A Ga atom (bonded to 4 O; 3.45 Å from the defect) at an O vacancy holding one H (charge +1; as H on metal; the missing O was bonded to 1 Ga and 2 Zn; nearest metals Ga at 1.7 Å, Zn at 1.8 Å, Zn at 2.4 Å, Zn at 3.3 Å and Zn at 3.4 Å) in a-InGaZnO4 (low density, 5.53 g/cc) was studied in r²SCAN (remark: not checked against measurements; a learned potential made the glass; without the cell's charged background, about 0.2 eV higher per unit of positive charge; with the core hole its sign may differ), where its initial-state contribution to the Ga 1s binding energy shift from the average over Ga atoms in the defect-free film equals 0.23 eV and its initial-state ΔBE(Ga 1s) vs. the same atom without the defect equals 0.14 eV.